First-principles data

hexagonal chromous sulfide (space group P63/mmc) / PBEsol (remark: not the ground state) / longitudinal speed of sound in a polycrystal 6.097 km/s / transverse speed of sound in a polycrystal 3.819 km/s / elastic Debye temperature 527.1 K
C15 HfCo2 (space group Fd-3m) / PET-OMat-S (machine-learned potential) / longitudinal speed of sound in a polycrystal 4.665 km/s / transverse speed of sound in a polycrystal 2.432 km/s / elastic Debye temperature 340.6 K; vs measured: Debye temperature 368 K (from elastic constants)
tetragonal NbW5Mo2 (space group P42/mmc) / PBEsol / longitudinal speed of sound in a polycrystal 5.561 km/s / transverse speed of sound in a polycrystal 3.031 km/s / elastic Debye temperature 401.3 K
Mn3Ir13 (space group Amm2) / PBEsol (remark: not the ground state) / longitudinal speed of sound in a polycrystal 5.403 km/s / transverse speed of sound in a polycrystal 3.225 km/s / elastic Debye temperature 445.1 K
Y3SnN (space group Pm-3m) / r²SCAN / longitudinal speed of sound in a polycrystal 5.500 km/s / transverse speed of sound in a polycrystal 3.284 km/s / elastic Debye temperature 386.3 K
cubic Mn13Sn3 (space group Pm-3m) / PET-OMat-S (machine-learned potential) / longitudinal speed of sound in a polycrystal 4.451 km/s / transverse speed of sound in a polycrystal 2.955 km/s / elastic Debye temperature 407.5 K
cubic Fe4PtPd (space group F-43m) / MACE-MPA-0 (machine-learned potential) / longitudinal speed of sound in a polycrystal 4.992 km/s / transverse speed of sound in a polycrystal 2.688 km/s / elastic Debye temperature 378.9 K
cubic MgNbCu2 (space group Fm-3m) / PET-OMat-S (machine-learned potential) / longitudinal speed of sound in a polycrystal 5.225 km/s / transverse speed of sound in a polycrystal 2.681 km/s / elastic Debye temperature 362.1 K
cubic YRhZn4 (space group F-43m) / MACE-MPA-0 (machine-learned potential) / longitudinal speed of sound in a polycrystal 5.193 km/s / transverse speed of sound in a polycrystal 2.849 km/s / elastic Debye temperature 378.9 K
HfBi (space group P213) / PET-OMAD-S (machine-learned potential) / longitudinal speed of sound in a polycrystal 3.229 km/s / transverse speed of sound in a polycrystal 1.540 km/s / elastic Debye temperature 180.4 K
tetragonal MnCu5Al (space group P4/mmm) / PBEsol (remark: not the ground state) / longitudinal speed of sound in a polycrystal 4.825 km/s / transverse speed of sound in a polycrystal 2.137 km/s / elastic Debye temperature 304.2 K
Rb2NbCl6 (space group Fm-3m), on the lattice of Rb2NbBr6 / PET-MAD-S 1.6 (machine-learned potential) / longitudinal speed of sound in a polycrystal 1.860 km/s / transverse speed of sound in a polycrystal 1.177 km/s / elastic Debye temperature 120.2 K
cubic LiLuPtGe (space group F-43m), fixed LiLuNiGe cell / MACE-MPA-0 (machine-learned potential) / longitudinal speed of sound in a polycrystal 5.006 km/s / transverse speed of sound in a polycrystal 2.471 km/s / elastic Debye temperature 334.7 K
cubic Cd3SbCl3 (space group Pm-3m) / PET-OMat-S (machine-learned potential) / longitudinal speed of sound in a polycrystal 3.555 km/s / transverse speed of sound in a polycrystal 1.871 km/s / elastic Debye temperature 206.7 K
cubic MnRh2S4 (space group Fd-3m) / vdW-DF2 / longitudinal speed of sound in a polycrystal 5.187 km/s / transverse speed of sound in a polycrystal 2.781 km/s / elastic Debye temperature 344.5 K
cubic TaCoSi (space group F-43m) / LDA / longitudinal speed of sound in a polycrystal 6.160 km/s / transverse speed of sound in a polycrystal 3.457 km/s / elastic Debye temperature 473.7 K
cubic TaTiW2 (space group Fm-3m) / PET-MAD-S 1.6 (machine-learned potential) / longitudinal speed of sound in a polycrystal 4.147 km/s / transverse speed of sound in a polycrystal 1.751 km/s / elastic Debye temperature 231.5 K
cubic NbIr2 (space group Fd-3m) / PET-OMat-S (machine-learned potential) / longitudinal speed of sound in a polycrystal 5.290 km/s / transverse speed of sound in a polycrystal 2.914 km/s / elastic Debye temperature 381.6 K
cubic EuPt4Ag (space group F-43m) / PET-OMat-S (machine-learned potential) (remark: not the ground state) / longitudinal speed of sound in a polycrystal 3.689 km/s / transverse speed of sound in a polycrystal 1.811 km/s / elastic Debye temperature 228.5 K
RhAl (space group P213), on the lattice of PdAl / PBEsol / longitudinal speed of sound in a polycrystal 5.862 km/s / transverse speed of sound in a polycrystal 3.186 km/s / elastic Debye temperature 436.4 K
trigonal RbCrS2O8 (space group P-3) / PBEsol / longitudinal speed of sound in a polycrystal 4.375 km/s / transverse speed of sound in a polycrystal 2.770 km/s / elastic Debye temperature 377.8 K
ZrFe2Ge (space group Fm-3m) / PBEsol / longitudinal speed of sound in a polycrystal 6.326 km/s / transverse speed of sound in a polycrystal 3.471 km/s / elastic Debye temperature 489.0 K
orthorhombic ordered AlP0.2As0.6Sb0.2 (space group C222), C2 chemical order, 40% hetero-pairs / PBEsol / longitudinal speed of sound in a polycrystal 5.765 km/s / transverse speed of sound in a polycrystal 3.232 km/s / elastic Debye temperature 373.9 K
cubic uranium monoarsenide (space group Pm-3m) / r²SCAN (remark: doubtful) / longitudinal speed of sound in a polycrystal 3.646 km/s / transverse speed of sound in a polycrystal 1.821 km/s / elastic Debye temperature 216.7 K
cubic Ba6SnO8 (space group Fm-3m) / SevenNet-l3i5 (machine-learned potential) / longitudinal speed of sound in a polycrystal 4.678 km/s / transverse speed of sound in a polycrystal 2.630 km/s / elastic Debye temperature 312.5 K
cubic Sr6TaS8 (space group Fm-3m) / SevenNet-0 (machine-learned potential) / longitudinal speed of sound in a polycrystal 4.502 km/s / transverse speed of sound in a polycrystal 2.456 km/s / elastic Debye temperature 268.0 K
TiFe2Si (space group Fm-3m), on the lattice of TiFe2Ge / PET-OMat-S (machine-learned potential) / longitudinal speed of sound in a polycrystal 7.356 km/s / transverse speed of sound in a polycrystal 4.440 km/s / elastic Debye temperature 637.0 K
cubic Nb4Mn4Ni4Tl3Ga (space group P-43m), fixed Nb4Mn4Ni4Al3Ga cell / MACE-MPA-0 (machine-learned potential) / longitudinal speed of sound in a polycrystal 5.405 km/s / transverse speed of sound in a polycrystal 2.649 km/s / elastic Debye temperature 371.3 K
cubic Mn3Ga (space group Pm-3m) / r²SCAN (remark: doubtful: the cell is unstable against strain in DFT) / longitudinal speed of sound in a polycrystal 5.294 km/s / transverse speed of sound in a polycrystal 3.058 km/s / elastic Debye temperature 418.1 K
Rh7Sn (space group Fm-3m) / GFN1-xTB (tight binding) / longitudinal speed of sound in a polycrystal 5.253 km/s / transverse speed of sound in a polycrystal 2.821 km/s / elastic Debye temperature 389.4 K
cubic gadolinium orthogallate (space group Pm-3m) / MACE-MPA-0 (machine-learned potential) / longitudinal speed of sound in a polycrystal 6.155 km/s / transverse speed of sound in a polycrystal 3.308 km/s / elastic Debye temperature 487.6 K
orthorhombic Gd3Sn7 (space group Cmmm) / PBEsol / longitudinal speed of sound in a polycrystal 3.657 km/s / transverse speed of sound in a polycrystal 2.100 km/s / elastic Debye temperature 236.4 K